With rev-vdW-DF2, we obtain for the reaction HCOOH* → HCOO* + H* on Mo(321) precovered with 7.2 Cl per nm² (1.11 nm² cell) (remark: this method missed its lab check on clean surfaces' barriers) a reverse activation barrier from the separately adsorbed products of 1.17 eV and an ETS(covered) − ETS(clean), both relative to the gas phase of 0.47 eV.